Calculated properties

the gas-phase dissociation IrClBr3 → IrBr3 + Cl by B2GP-PLYP-D3(BJ)//ωB97X-D3(BJ) (remark: not checked against measurements; a ground state's spin is unsure) -> energy required to break the bond at T = 0 K 2.40 eV
gaseous YOBr, name: bromooxoyttrium by ωB97M-V without VV10//ωB97X-D3(BJ) (remark: not checked against measurements) -> mean electronic polarisability at zero frequency 8.89 Å³
surface decomposition of Mo(OH)* to MoO* + H* on the Si termination of tetragonal-phase MoSi₂(112) by harmonic transition-state theory on r²SCAN+rVV10//rev-vdW-DF2 (remark: the same calculation in rev-vdW-DF2 missed its lab check on barriers) -> log10 of the rate constant of the forward reaction in s⁻¹ at 200 °C -1.8, log10 of the rate constant of the forward reaction in s⁻¹ at 300 °C 0.7, log10 of the rate constant of the forward reaction in s⁻¹ at 400 °C 2.4, log10 of the backward rate constant in site⁻¹ s⁻¹ at 300 °C and unit coverages -2.3
HfSiO₄ [I4₁/amd, #141], O vacancy (VO), charge -3, spin 1/2, about Cs symmetry, nucleus: Si with 3 O at 1.77 to 1.78 Å and 1 Hf at 2.53 Å, 2.53 Å from the atom with the most spin by PBEsol on HSE06 geometries (remark: the state is in doubt) -> net spin within the atom's Voronoi cell 0.209 electrons